First-principles data

HSE06 gives Si-site Sc (Sc_Si) in Si2N2O (disilicon dinitride oxide) (space group Cmc2_1) (spin-1/2 center with charge 0 and roughly C1 symmetry) a combined contribution of all nitrogen atoms to the net spin magnetisation of 0.94 electrons, a combined contribution of all oxygen atoms to the net spin magnetisation of 0.07 electrons, a combined contribution of all scandium atoms to the net spin magnetisation of -0.01 electrons and a combined contribution of all silicon atoms to the net spin magnetisation of 0.00 electrons.